First-principles data

We ran DFT-HSE06 on S on Si's site in beta-MoSi2 [P6222] (remark: this charge state isn't settled) and found that its closest sulfur–molybdenum distance, charge state +2 is 2.50 Å, its off-center displacement of S (charge state +2) is 0.02 Å, its closest sulfur–molybdenum distance, charge state 0 is 2.40 Å, its off-center displacement of S (charge state 0) is 0.32 Å, its closest sulfur–silicon distance, charge state -2 is 2.32 Å and its off-center displacement of S (charge state -2) is 0.48 Å.